DFT results

[GGA-PBE] TaNbCN (#160), (11-20) surface plane, 9.4 Å film: work function Φ = 3.89 eV
[MACE-MPA-0 (machine-learned potential)] Ta2AsPO10 (#5): incompressibility = 66 GPa
[PET-MAD-S 1.6 (machine-learned potential)] copper gallium sulfide (CuGaS2) (#31): formation enthalpy = -0.65 eV per atom
[PET-OMat-S+D3(BJ) (machine-learned potential)] Hf2SSe3 (#164), 2D sheet, 1 layer: cleavage energy = 0.41 J/m2
[LDA] RhPt (P4/mmm): density of states within about 0.4 eV of the Fermi energy = 1.566 states/eV per atom, Drude plasma energy ħω_p averaged over directions = 9.192 eV, basal-plane Drude plasma energy ħω_p = 9.047 eV, intraband plasma energy for polarisation parallel to the c axis = 9.474 eV, mean ρ0 × λ over crystal directions = 3.213 10⁻¹⁶ Ω m², basal-plane resistivity scaling figure of merit (ρ0λ) = 3.289 10⁻¹⁶ Ω m²
[PET-OMat-S+D3(BJ) (machine-learned potential)] HfSnS2Se2 (Pm): incompressibility = 36 GPa
[GGA-PBE] TaSnSe2S2, 2D sheet: work function Φ = 5.29 eV
[GGA-PBEsol] In2NAs (#160), carbon substituting for nitrogen, under -2% of biaxial strain in the (0001) plane (on the ordered crystal's own axes), 1 in 7: substitution energy E_sub = 1.63 eV